Calculations on monoclinic CrAu5 (#10) with PBEsol+SOC (remark: not the ground state) yield a DOS within ~0.2 eV of E_F of 0.450 states/eV per atom, a maximum atom-resolved spin moment of 3.595 μ_B and a max. abs. orbital moment on a single atom of 0.033 μ_B.

With DFT-r2SCAN, we obtain for tetragonal TiWAl (#107) a mean atomic volume of 15.8 Å3/atom.

Calculations on tetragonal RuCu2Al3 (#123) with AM05 yield a formation enthalpy of -0.42 eV/atom.

Calculations on CsScC2S6 (R-3) with DFT-PBEsol yield a bulk modulus of 25 GPa.